crystal  symmetry  method  E_f [eV atom⁻¹]
Ba3Sr2ZnO6 (barium strontium zinc oxide)  C2  PBEsol  -2.41